DFT results

crystal	symmetry	theory	Cu quadrupolar coupling magnitude [MHz]	highest NQR transition frequency for Cu [MHz]	electric field gradient Vzz at S [×10²¹ V/m²]	sulfur electric field gradient (EFG) asymmetry parameter	S quadrupolar coupling magnitude [MHz]	highest NQR transition frequency for S [MHz]
C₁₈H₂₄CuN₂O₁₆S₂	P1̄	r2SCAN+rVV10	97.1	48.5	3.14	0.20	5.27	2.65